First-principles data

We ran r2SCAN molecular dynamics on one impact of a neutral 25 eV Kr atom on F-bearing amorphous SiO₂, rearranged (incident at 90° to the surface plane, undeflected path 0.56 Å from F and 0.92 Å from Si, respectively 1.4 and 2.3 Å beneath the highest host atom, depth positive below that atom, target temperature 0 K) (remark: the slab is thin for this impact; one trajectory, not a mean; a learned potential made the glass) and found that its projectile depth d(t = 78.2 fs) is 1.73 angstrom, its projectile depth d(t = 144.3 fs) is 2.38 angstrom, its projectile depth d(t = 257.7 fs) is 1.12 angstrom, its projectile depth d(t = 350.1 fs) is -0.56 angstrom and its projectile depth d(t = 410.1 fs) is -1.70 angstrom.

We ran r2SCAN on a Zn atom (bonded to 4 O; 2.70 Å from the defect) at interstitial H (charge -1; as H on metal; nearest metals Zn at 1.6 Å, Zn at 1.6 Å, Zn at 2.6 Å, Zn at 2.7 Å and Zn at 2.9 Å) in amorphous ternary oxide containing indium and zinc in a mole ratio of 1 to 5 (remark: such values missed their lab check; a learned potential made the glass; the structure isn't a minimum in HSE06; usually not the lowest form at this charge; includes a lasting rearrangement of the glass) and found that its ⁶⁷Zn quadrupole coupling C_Q (eQV_zz/h) is 10.4 MHz and its η (EFG) is 0.37.

We ran r2SCAN+rVV10 on the band of the Si-O stretch of O bonded to Hf and Si (mixed with the antisymmetric Hf-O stretch of O bonded to Hf and Si; the lower in wavenumber of 2 such; one mode per cell) at the reacting site after the step O-H* + O-HfCl3* → (O)2HfCl2* + HCl (earlier: HfCl4 binds at O-H and loses Cl as HCl) on Si(100)-(2×1), with one OH and one H on each dimer, and every OH on the same side of the row (1.2 nm² cell) (remark: not checked against measurements; the product may have lower forms) and found that its absolute IR intensity A per cell (E-field perpendicular to the surface) is 0.5 km/mol.

We ran PBEsol on a single Fe adatom at a densely packed step edge of Rh(100) (remark: the same calculation in r2SCAN+rVV10 missed its lab check on barriers) and found that its terrace hopping barrier, upper terrace is 0.938 eV, its energy barrier for hops parallel to the step, at its lower edge is 0.730 eV, its step-edge crossing barrier for a downward hop, referenced to the adatom at the upper edge is 1.307 eV, its EES (hopping), descent saddle relative to terrace saddle is 0.500 eV, its descent saddle-point energy for the exchange mechanism, relative to the upper-edge adsorption site is 1.072 eV and its saddle-point energy for step descent by exchange relative to the terrace-diffusion saddle point is 0.266 eV.

When a hafnium–oxygen divacancy in monoclinic HfO₂ (at the O site with 3 Hf neighbors (average distance 2.08 Å), spin moment 0 μB in the 0 charge state and 1 μB in the -1 charge state, with the 0 charge state in a metastable structure) is calculated with HSE06 + one-dimensional multiphonon theory (remark: one charge is never the lowest (negative U); the carrier changes its orbital on the way; one vibration describes it poorly; the host also self-traps holes; other routes probably dominate; such values missed their lab check badly, and real capture can be far faster), the direct multiphonon hole capture cross-section at room temperature, charge state -1 is 1e-23 cm², the direct multiphonon hole capture cross-section at 450 K, charge state -1 is 1.9e-21 cm², the hole capture coefficient Cp at room temperature by direct multiphonon capture, initial charge state -1 is 6.6e-17 cm³/s and the Ea(σp) near 300 K, q = -1 before capture is 0.40 eV.

We ran HSE06-D3(BJ)//r2SCAN+rVV10 on the etch step (*Ge)2(*GeBr)GeBr + H2O(g) → (*Ge)2GeBr(OH) + *GeHBr (H2O breaking the Ge-Ge dimer bond) on Br/Ge(100)-(2×1) with Br-Ge-Ge-Br dimers (1.28 nm² supercell) (remark: not checked against measurements) and found that its ΔE_ads prior to reaction (< 0 when bound) is -0.43 eV, its ΔE (separated reactants → product) is 1.14 eV and its reaction energy ΔE at the best site identified (product minus isolated reactants) is 0.85 eV.

We ran RPBE on interstitial H at the coincidence heterointerface joining Si-terminated NiSi₂(111) to N-terminated TiN(111) (interfacial solute density of one atom per 0.88 nm², 7:12 surface cells in coincidence at 10.9°, TiN side strained by -2.8% and -2.8%) (remark: the same calculation in r2SCAN missed its lab check; an idealized interface, with no sites tried inside the TiN; the conductor would break within itself first; the fracture surfaces are metastable) and found that its change in ideal work of separation per segregant atom, Rice-Wang thermodynamic model, segregant on the TiN fracture surface (negative if embrittling) is -1.27 eV.

We ran PBEsol on the band of the C-H stretch of CH3 bonded to Ru and Si (the lower in wavenumber of 2 such; 2 modes per cell) at the reacting site before the step SiMe3* → SiMe2* + Me* (earlier: SiMe3(NMe2) dissociates at its bond to NMe2) on bare ruthenium (0001) substrate (1.0 nm² supercell) (remark: such values missed their lab check in r2SCAN+rVV10) and found that its intensity-weighted band center in the harmonic approximation is 2366 cm-1.

We ran HSE06 on r2SCAN geometries on an O atom (bonded to 1 Ga and 2 Zn; 3.56 Å from the defect) at interstitial H (charge -1; as a hydroxyl; nearest metals Ga at 2.5 Å, Ga at 2.6 Å, Zn at 2.6 Å, Zn at 2.9 Å and Zn at 3.4 Å) in amorphous ternary oxide containing gallium and zinc in a mole ratio of 1 to 1 (remark: such values missed their lab check; a learned potential made the glass; metals trap two of the electrons; includes a lasting rearrangement of the glass) and found that its NQCC C_Q for ¹⁷O is 5.31 MHz.

When the reaction Mg-O + HF → Mg-F + H-O of one molecule with one Mg-O bond in MgAl₂O₄ with an amorphous structure (one reaction site selected for a low transition state, bond length 2.01 Å, 5 O on the attacked Mg, 2 Al and 1 Mg on the leaving O, angles to that bond at O of 98° and 151°) is calculated with transition-state theory on r2SCAN+rVV10 (remark: not checked against measurements; a learned potential made the glass; other bonds change too; may be several orders of magnitude too high; the search is unsure in glasses with a metal; includes the molecule's move from another atom, where it may react more easily; the attacked bond doesn't fully break; no tunnelling or back reaction), the log₁₀ k (k in s⁻¹, from the reactant complex, 25 °C) is 10.5.

When an O atom (neighbours In at 2.11 Å (which has 6 O), In at 2.11 Å (5 O), In at 2.15 Å (6 O); 2.52 Å from the defect) at an O vacancy holding one H (charge -1; as H on metal; the missing O was bonded to 2 In and 2 Zn; nearest metals Zn at 1.8 Å, Zn at 2.0 Å, In at 2.1 Å, In at 2.6 Å and Zn at 3.8 Å) in glassy InGaZnO₄ is calculated with HSE06 ΔSCF on r2SCAN geometries (remark: not checked against measurements; a learned potential made the glass; it may ionize in a larger cell; metals trap two of the electrons, and in HSE06 such forms are almost never as stable as charge +1; without the cell's charged background, about 0.2 eV higher per unit of positive charge), the O 1s BE shift vs. mean O BE of the defect-free film is -1.01 eV.

We ran HSE06 on r2SCAN geometries on a metal with a share of the trapped electrons at interstitial H (charge -1; with two electrons trapped on metals) in amorphous In-Zn oxide (In:Zn = 1:1) (remark: such values missed their lab check; a learned potential made the glass; most sites may ionize in a larger cell; most sites include a lasting rearrangement of the glass; most sites are probably less stable than at charge +1) and found that its mean abs(C_Q) of ⁶⁷Zn for 13 sites with Zn as that atom is 17.2 MHz, its lowest absolute value of C_Q(⁶⁷Zn) across 13 Zn-occupied sites is 9.9 MHz, its maximum absolute nuclear quadrupole coupling constant C_Q of zinc-67 among 13 sites where that atom is zinc is 29.6 MHz and its spread (1 s.d.) in the absolute value of the nuclear quadrupole coupling constant C_Q of ⁶⁷Zn among 13 sites where the atom is zinc is 6.2 MHz.

We ran B3LYP-D4/C-PCM on the intermediate state in Al-Sb bond cleavage by HF(aq) in AlSb modeled as the cluster AlCl₂(H₂O)-SbH₂ (3 further explicit waters, etchant at 1 mol/L, a path on which the metal first binds the new group; at this point: with the bond whole and a new group other than water on the metal) and found that its Al(central)–Sb(leaving) bond length is 2.658 angstrom, its aluminum–fluorine distance in the new bond is 1.728 angstrom and its angle between the newly formed bond and the leaving-group bond is 110 degrees.

We ran RPBE//rev-vdW-DF2 on the dissociation of adsorbed CH₃NH₂ into adsorbed CH₂NH₂ and H on Mo/Si-terminated tetragonal MoSi₂(110) (remark: not checked against measurements) and found that its ΔE of reaction with adsorbates at infinite separation is 0.68 eV.

When the reaction O-H* + (O)2MoF4* → (O)3MoF3* + HF (later ligand exchange; following O-H* + MoF6 → O-MoF5* + HF and then O-H* + O-MoF5* → (O)2MoF4* + HF; the grafted Mo is bonded to two O and one OH of the surface) on (0001)-oriented α-Al₂O₃ with a hydroxylated surface, 15.3 bridge-bonded OH per nm² (surface cell area 1.37 nm²) is calculated with r2SCAN+rVV10 (remark: this method missed its lab check on barriers; the path ends above the lowest product, and the step's own rise may be far lower), the energetic span δE, max(Ej − Ei) with state j after state i, desorption included is 1.06 eV.

When a single Co adatom on Cu(100) with Pt in a quarter of its top layer is calculated with RPBE (remark: not checked against measurements; the added element's arrangement is assumed), the hopping barrier along the easiest diffusion direction is 0.677 eV and the exchange diffusion barrier with a surface atom is 0.768 eV.